DFT results

crystal, symmetry, case, functional, result
zinc iodide (ZnI2), P4_2/nmc, -, rVV10, bulk modulus B_0 19 GPa
ordered Hf0.5Zr0.5Se2, -, "nanosheet, +2.4% uniaxial strain in its plane, at right angles to a shortest lattice vector", PBEsol, hole eff. mass (directional harmonic avg.) 0.161 m_0; strain energy E_s 4.471 meV atom⁻¹; uniaxial membrane stress (negative in compression) 1.546 N/m
NbTaO4, P21/c, at 4 GPa, PBE, "near-Fermi-level density of states (DOS, window half-width ≈ 0.4 eV) 0.730 states/eV per atom"
Co2Ir2GeSi3, Pm, -, SevenNet-l3i5 (machine-learned potential), lowest zone-center optical phonon frequency (negative if imaginary) 79.24 cm^-1